Computed values

1. OH-covered a-SiO2 with 4.1 OH sites per nm², reaction O-H* + O-Al(OMe)2* → (O)2Al(OMe)* + MeOH (later ligand exchange; following O-H* + Al(OMe)3 → O-Al(OMe)2* + MeOH; the grafted Al is bonded to one O and one OH of the surface), 1.45 nm² supercell: r2SCAN+rVV10 (remark: one patch of a glass that a learned potential made) saddle-point distance R(H···O) of the bond formed in the reaction 1.26 angstrom, saddle-point distance R(O···H) of the bond broken in the reaction 1.16 angstrom, saddle-point distance R(Al···O) of the bond broken in the reaction 1.80 angstrom, imaginary wavenumber of the transition state (lower limit) 852 cm^-1